First-principles data

We ran CCSD(T)//ωB97X-D3(BJ) on the vapor-phase elimination of atomic Cl from AlCl(OH)2 to give Al(OH)2 (remark: not checked against measurements) and found that its bond dissociation energy at 0 K is 5.11 eV.